Calculated properties

MnNbO4 (No. 13) by r²SCAN+U (remark: elastically unstable) -> stiffness matrix element C11 260 GPa, stiffness matrix element C12 151 GPa, stiffness matrix element C13 150 GPa, stiffness matrix element C22 262 GPa, stiffness matrix element C23 125 GPa, stiffness matrix element C33 385 GPa
Mg3Ni4As4 (No. 71) by DFT (r2SCAN) -> stiffness matrix element C11 198 GPa, stiffness matrix element C12 68.8 GPa, stiffness matrix element C13 75.2 GPa, stiffness matrix element C22 211 GPa, stiffness matrix element C23 75.5 GPa, stiffness matrix element C33 199 GPa
Mg2Ir5AlB2 (P4/mbm) by DFT (r2SCAN) -> stiffness matrix element C11 387 GPa, stiffness matrix element C12 160 GPa, stiffness matrix element C13 134 GPa, stiffness matrix element C33 488 GPa, stiffness matrix element C44 115 GPa, stiffness matrix element C66 120 GPa
KAuO2 (Cmcm) by DFT (r2SCAN) -> stiffness matrix element C11 20.0 GPa, stiffness matrix element C12 23.0 GPa, stiffness matrix element C13 16.3 GPa, stiffness matrix element C22 87.9 GPa, stiffness matrix element C23 39.7 GPa, stiffness matrix element C33 204 GPa
Na2C3O2 (No. 15) by DFT (r2SCAN) -> stiffness matrix element C46 2.8 GPa
Mg2RhGe (No. 194) by DFT (r2SCAN) -> stiffness matrix element C11 211 GPa, stiffness matrix element C12 103 GPa, stiffness matrix element C13 42.9 GPa, stiffness matrix element C33 123 GPa, stiffness matrix element C44 58.6 GPa
Ba6AgAu (No. 148) by DFT (r2SCAN) -> stiffness matrix element C15 0.5 GPa
CoSbSe3 (Pnma) by r²SCAN+rVV10 -> stiffness matrix element C44 24.6 GPa, stiffness matrix element C55 31.8 GPa, stiffness matrix element C66 52.1 GPa
ordered Ge0.1875Si0.8125 (No. 1) by DFT (r2SCAN) -> stiffness matrix element C45 -8.0 GPa, stiffness matrix element C46 7.1 GPa, stiffness matrix element C56 -3.3 GPa
ScNiAl (No. 189) by DFT (r2SCAN) -> stiffness matrix element C11 159 GPa, stiffness matrix element C12 86.4 GPa, stiffness matrix element C13 113 GPa, stiffness matrix element C33 118 GPa, stiffness matrix element C44 74.5 GPa
MgTiN2 (No. 62) by DFT (r2SCAN) -> stiffness matrix element C44 155 GPa, stiffness matrix element C55 46.1 GPa, stiffness matrix element C66 139 GPa
Ba2SiTe5 (Cm) by r²SCAN+rVV10 -> stiffness matrix element C46 1.6 GPa